Simulation summary

At the transition-state theory on r2SCAN+rVV10 with PBEsol's prefactor level, a single F adatom on Rh(110) (remark: this method missed its lab check on barriers; the slab's magnetism may be an artefact) shows a hop frequency per pathway in the easiest direction at 25 °C of 1.7e+10 s⁻¹, a hop frequency per pathway in the easiest direction at 100 °C of 5.7e+10 s⁻¹ and a hop frequency per pathway in the easiest direction at 250 °C of 2.3e+11 s⁻¹. At the DFT-HSE06 level, V_O-Ti_Mg in cubic MgO (Fm-3m) (charge -1, spin 3/2, about C4v symmetry, nucleus: Ti with 5 O at 2.23 to 2.36 Å, part of the defect and with the most spin) (remark: not checked against measurements) shows a nuclear quadrupole coupling constant CQ of ⁴⁷Ti of 18.0 MHz and a η of 0.00. According to HSE06 on r2SCAN+rVV10 geometries, polar orthorhombic (Pca21) ZrO2 with Al on 12.5% of the cation sites and compensating vacancies on 3.12% of the O sites, with the dopants filling adjacent cation planes in turn, normal to the polar phase's a axis (stress-free, Zr28Al4O62 cell, uniform polarization reversal with the polar and spacer layers swapping roles) (remark: the polar phase is strongly distorted) has a calculated E_gap (at the transition state) of 5.08 eV. According to rev-vdW-DF2, the band of the Mo-O stretch of O bonded to Mo (one mode per cell) at the reacting site after the step MoO2Cl2 → MoO2Cl* + Cl* on ruthenium(0001) carrying a quarter monolayer of oxygen in hcp hollows, (2×2) (cell covering 1.0 square nanometres) (remark: the product may have lower forms) has an average length of the stretching bonds of 1.702 Å. According to rev-vdW-DF2, the SiH3CH3* → SiH2CH3* + H* step on a NiSi(111) slab with Ni/Si termination and 1.9 acac per nm² already adsorbed (1.54 nm² cell, acac: acetylacetonate) (remark: not checked against measurements) has a ΔEr (each adsorbed species calculated separately) of -0.98 eV. According to DLPNO-CCSD(T)/CBS//B3LYP-D4 plus ωB97M-V/SMD solvation, the aqueous reaction HCl + Zn(OH)(SH)(H2O)2 → H2S + ZnCl(OH)(H2O)2 (undissociated molecules at 1 mol/L in pure water, no explicit solvent) (remark: checked against only a few measurements) has a G(products) − G(reactants) at 25 °C of -55.3 kJ mol⁻¹. According to PBEsol on rescaled r2SCAN geometries, an excess chlorine atom in a-Ta50N32O18 (in equilibrium with ideal Cl2(g), most favorable site 50% filled, mean across cells) (remark: not checked against measurements; a cell of the glass isn't fully settled; a most stable site has a host atom moved to another place, and a lower one may have been missed; a learned potential made the glass) has a log₁₀[p_gas(25 °C)/bar] of -51.5, a log₁₀[p_gas(100 °C)/bar] of -39.3 and a log₁₀[p_gas(400 °C)/bar] of -17.8. According to r2SCAN ΔSCF, an In atom (neighbours O at 2.04, 2.13, 2.22, 2.43 and 2.60 Å; H at 1.79 Å; nearest metal Ga at 3.14 Å; 1.79 Å from the defect) at interstitial H (charge -1; as H on metal; nearest metals In at 1.8 Å, Ga at 1.9 Å, Ga at 2.3 Å, In at 2.6 Å and Ga at 3.7 Å) in In-Ga-Zn oxide (amorphous, 3:2:1 metal atomic ratio) (remark: not checked against measurements; a learned potential made the glass; usually not the lowest form at this charge; includes a lasting rearrangement of the glass; without the cell's charged background, about 0.2 eV higher per unit of positive charge) has an EB(In 3d) − ⟨EB(In 3d, defect-free film)⟩ of 0.26 eV. At the r2SCAN+rVV10 level, Mg_3 cluster on the clean TiN(100) surface (most favorable adsorption geometry found, cluster unreacted with the surface) (remark: this method missed its lab check) shows a per-atom dissociation energy of the supported cluster into isolated adatoms of 0.46 eV, a dissociation energy for loss of one atom as an isolated adatom of 0.78 eV, an E_form per atom (vs. bulk metal) of 0.53 eV and an average energy per atom needed to remove all atoms of the cluster from the surface to vacuum as free atoms of 1.29 eV. According to r2SCAN molecular dynamics, the recoil ejection of AlCl from the surface of α-Al2O3(0001) slab with O exchanged for 2 Cl at a density of 2.9 per nm², starting from the clean surface (kick along the outward normal to the group fragment of 1 Al and 1 Cl as a whole with ligands that it shared with its neighbours, which has 3 Al-O and 1 Cl-Al bonds to the surface and whose Al lies 2.31 Å below the highest atom, 1.37 nm² cell at 0 K, one trajectory after a recoil of 22.56 eV) has a magnetic moment within the fragment of 1 Al and 1 Cl's atomic spheres (at 60.58 fs) of 0.42 μB, a magnetic moment within the fragment of 1 Al and 1 Cl's atomic spheres (at 72.69 fs) of 0.41 μB, a magnetic moment within the fragment of 1 Al and 1 Cl's atomic spheres (at 85.25 fs) of 0.37 μB and a magnetic moment within the fragment of 1 Al and 1 Cl's atomic spheres (at 96.45 fs) of 0.34 μB. At the harmonic transition-state theory on RPBE//rev-vdW-DF2 level, the reaction AlH(CH3)2I* → AlH(CH3)I* + CH3* on Al/Cu-terminated θ-CuAl2(101) (remark: a bond is so stretched that an adsorbate may be little more than its pieces; the surface itself rearranges; the barrier may be far too high, as the path may not begin at the reactant's lowest pose) shows a log10(kf/s⁻¹) at 200 °C of 2.0, a log10(kf/s⁻¹) at 300 °C of 3.7 and a log10(kf/s⁻¹) at 400 °C of 5.0. According to r2SCAN molecular dynamics, the recoil ejection of HfS4 from the surface of reconstructed bare m-HfO2 (001) doped with S on O sites (8.5 nm⁻²) (single trajectory, E_recoil = 17.59 eV, HfS4 with its bridging ligands kicked collectively along the outward normal, 2 Hf–O + 7 S–Hf bonds to the surface, Hf depth 1.38 Å below the top atom, cell area 1.06 nm², 0 K, leaving fragment = kicked atoms + ligands still attached − any lost) has a greatest force pulling the departing fragment back of 9.62 eV/Å and a height of the departing fragment above its starting position at the greatest restoring force of 0.68 Å. At the rev-vdW-DF2 level, the loss of one H atom from adsorbed CH3OH to the Mo(321) surface, leaving CH2OH* and H*, at a bromine precoverage of 6.3 atoms per nm² (1.11 nm² of surface per periodic cell) (remark: the layer rearranges into a higher form than its reference, and a lower one may exist) shows a C-H bond length in the transition state (breaking bond) of 1.52 Å, a modulus of the imaginary harmonic frequency of the transition structure on a rigid slab of 961 cm^-1, a Q_ads^TS (Bader, net) of -0.19 e and a zero-point vibrational energy correction to the forward reaction barrier of -0.15 eV. At the HISS level, V_Ga-P_N in wurtzite GaN (net spin moment: 0 μB for charge -1, 1 μB for charge -2) (remark: the same atoms are lower as another defect; a lower electronic state was found; such barriers missed their lab check, and real ones can be far lower) shows a classical electron capture barrier at charge -1 from the configuration coordinate diagram of 0.00 eV and a Marcus electron-capture barrier, q = -1 of 0.01 eV. At the DFT-r2SCAN level, β-Ga2O3 (C2/m) with Ce on 1.67% of the Ga sites (6.3×10²⁰ cm⁻³) (periodic array of neutral dopants, site beside 6 O, at the undoped r2SCAN lattice, no spin-orbit coupling) (remark: not checked against measurements; dopant states pin the Fermi level, so the carrier count is an estimate) shows a mean energy of the second-lowest majority-spin Ce f level in the conduction band (above the valence band edge) of 4.85 eV, a bottom of the second-lowest majority-spin Ce f level in the conduction band (above the valence band edge) of 4.57 eV, a top of the second-lowest majority-spin Ce f level in the conduction band (above the valence band edge) of 5.06 eV, a filling of the second-lowest majority-spin Ce f level in the conduction band of 0.0 % and a share on Ce of the second-lowest majority-spin Ce f level in the conduction band of 89 %. At the ωB97M-V/C-PCM//B3LYP-D4 level, the aqueous oxidation of the Si-Ge bond of Si(OH)-Ge at a corner of a ten-atom cage cut from silicon and capped with H, as on a (111) face, with Si elsewhere (a cluster model of SiGe) by H2O2 (3 further explicit waters, etchant at 1 mol/L, multistep oxidation) (remark: this method missed its lab check; the change with temperature is unreliable; ωB97M-V's barriers for Ge and SiGe are far above those from measured etch rates) shows a lg(k/s⁻¹) per bond from Eyring theory at 80 °C and c(etchant) = 1 mol/L of -2.0. According to r2SCAN+rVV10//rev-vdW-DF2, the reaction AlCpI* → Al(Cp)* + I* on Al-terminated D023-ZrAl3(110) (remark: the same calculation in rev-vdW-DF2 missed its lab check) has a reaction barrier measured from the adsorbed reactant of 0.02 eV. At the r2SCAN+rVV10 level, one adsorbed N atom on the bare (110) surface of NiAl (remark: not checked against measurements) shows an energy change on adsorbing an isolated atom on the surface (negative if bound) of -5.338 eV. At the DFT-PBEsol level, cubic CoFe (Pm-3m) (under [100] uniaxial tensile stress) shows a lateral strain normal to both the tensile axis and [010] at 12.5% elongation of -5.0 %, a lateral strain normal to both the tensile axis and [010] at 13.1% elongation of -5.3 %, a lateral strain normal to both the tensile axis and [010] at 13.8% elongation of -5.6 % and a lateral strain normal to both the tensile axis and [010] at 15% elongation of -6.3 %. According to LAK on r2SCAN geometries, an In atom (bonded to 5 O at 2.04 to 2.30 Å) in a-In-Ga-O (cation ratio In:Ga = 3:1) (undefected host, quenched structure no. 8) (remark: such values missed their lab check, which had only other elements; a learned potential made the glass) has a ¹¹⁵In quadrupolar coupling constant C_Q of -314 MHz. At the RPBE on r2SCAN geometries level, Mg_Cu substitutional defect in amorphous Cu50Zr50 (site average) (remark: not checked against measurements; a learned potential made the glass) shows a substitutional formation energy referenced to bulk Mg and bulk Cu of 0.99 eV. At the B3LYP-D4/C-PCM level, the intermediate in the aqueous oxidation of the Ge-Si bond of GeH(SiH3)2-SiH3 (a cluster model of SiGe) by H2O2 with F⁻ (3 further explicit waters, etchant at 1 mol/L, its parts already together, multistep oxidation; at this point: with the bond whole) shows a germanium–silicon separation along the bond to the leaving group of 2.611 Å. At the rev-vdW-DF2 level, the elementary step Ti(CH3)Cl3(ads) + H(ads) → TiCl3(ads) + CH4(ads) on C54-TiSi2(111) (Si termination) precovered with 17.6 H nm⁻² (1.36 nm² of surface per periodic cell) (remark: this method missed its lab check on clean surfaces' barriers; the surface itself rearranges; the layer rearranges into a higher form than its reference, and a lower one may exist; it may split as it lands; the layer has a lower arrangement that the search missed; the barrier may be far too high, as the path may not begin at the reactant's lowest pose; the search may have missed a lower arrangement of the layer; may include a further rebuilding of the surface) shows an activation energy relative to the separately adsorbed reactants of 1.33 eV. According to DFT-r2SCAN, an In atom (bonded to 6 O; 3.32 Å from the defect) at interstitial H (charge -1; as H on metal; nearest metals Zn at 2.0 Å, In at 2.0 Å, Zn at 2.0 Å, Zn at 2.3 Å and Zn at 3.1 Å) in a-In-Zn-O (cation ratio In:Zn = 2:1) (remark: such values missed their lab check, which had only other elements; a learned potential made the glass; it may ionize in a larger cell; usually not the lowest form at this charge) has a ¹¹⁵In quadrupolar coupling constant C_Q of -104 MHz and a quadrupole asymmetry parameter η of 0.68. According to PBEsol ΔSCF on HSE06 geometries, an O atom (bonded to 2 Hf at 1.98 Å with an angle of 169°; 1.0 Å from the defect's centre; 2.4 Å into the amorphous HfO2 from the interface) at an O vacancy (charge 0; 1.9 Å into the amorphous HfO2 from the interface) in a stack of non-crystalline HfO2 layer over a non-crystalline InGaZnO4 underlayer (remark: atoms' shifts narrowly missed their lab check; one small model of the interface; includes a wider rearrangement of the stack; atoms move off their sites; the carrier is trapped on other atoms nearby) has an O 1s BE shift (reference: mean peak position inside the amorphous HfO2, defect absent) of -0.52 eV, an initial-state contribution to the O 1s core-level shift relative to the mean line position inside defect-free amorphous HfO2 of -0.26 eV and a core-hole screening part of the oxygen 1s XPS peak shift from the mean position inside the defect-free amorphous HfO2 layer of -0.26 eV. According to r2SCAN-D4/SMD//B3LYP-D4, the aqueous oxidation of the Ge-Si bond of Ge(OH)-Si at a corner of a ten-atom cage cut from silicon and capped with H, as on a (111) face, with Si elsewhere (a cluster model of SiGe) by H2O2 (reactants plus 3 explicit H2O, etchant conc. 1 M, multistep oxidative route) (remark: this method missed its lab check) has a Gibbs free energy of the product complex relative to the separated reactants at 25 °C of -403.0 kJ mol⁻¹. At the ωB97M-V/SMD//B3LYP-D4 level, the aqueous cleavage of the Ge-Ge bond of GeH-Ge at a corner of a ten-atom cage cut from germanium and capped with H, as on a (111) face (a cluster model of germanium) by water (model with 3 extra explicit waters, reacting directly in pure water without forming an adduct) (remark: this method missed its lab check; no saddle was found, so a constrained structure stands in for it) shows a Gibbs energy at 25 °C of transition state 1 (Ge–O formation with Ge–Ge scission) with respect to the infinitely separated reactants of 162.0 kJ mol⁻¹. According to DFT-r2SCAN, H_i-La_Zr in zircon-type ZrSiO4 (charge-state-specific ground-state geometry) (remark: the pair may not be bound; not checked against measurements) has an algebraically smallest eigenvalue of Pij, the elastic dipole tensor, in the -2 charge state with EF at the valence-band edge (positive if the crystal expands) of 25.9 eV, a middle eigenvalue of the elastic dipole tensor, charge state -2, EF at the valence band maximum (positive for lattice expansion) of 28.7 eV and a largest principal elastic dipole component, q = -2, Fermi level referenced to and set at the VBM (positive sign for lattice dilation) of 33.5 eV. According to rev-vdW-DF2, AlHF2/Ni2Al3(10-11) (Al-terminated) (remark: this method missed its lab check) has an E_ads (negative if bound) of -2.34 eV and a formation energy E_f with respect to solid aluminum and gaseous HF and H2 of -4.54 eV. At the LAK on r2SCAN+rVV10 geometries level, MoTe2 (2H polytype, P63/mmc) containing 2.6×10²⁰ Nb atoms per cm³ on 2% of its Mo lattice sites (bulk layered compound, periodic impurities in the neutral charge state, lattice vectors from r2SCAN+rVV10 before doping, SOC off) (remark: the same calculation in HSE06 missed its lab check) shows a calculated energy gap change of the dopant-free host with an equal number of holes in a homogeneous neutralizing background of 0.000 eV. At the DFT-r2SCAN level, a vacancy on the Ga site near the interface of SiO2 and GaN (1-100) (distance from interface 2 into GaN = 6.2 Å, 4 bonds to N) (remark: one site in one model; the defect moves or rebonds away from this site; the same calculation in HSE06 missed its lab check) shows an ε(+3/+2) − E_VBM, GaN of 0.05 eV and an ε(+2/0) − E_VBM, GaN of 0.08 eV. At the DFT-r2SCAN level, Pd_Zr in ordered Hf0.5Zr0.5O2 (P2_1) (ordered alloy) shows a closest palladium–oxygen distance, charge state +3 of 1.94 Å, a Pd displacement from the ideal lattice site, charge state +3 of 0.35 Å, a closest palladium–oxygen distance, charge state +2 of 1.95 Å, a Pd displacement from the ideal lattice site, charge state +2 of 0.33 Å, a closest palladium–oxygen distance, charge state -3 of 2.10 Å and a Pd displacement from the ideal lattice site, charge state -3 of 0.48 Å.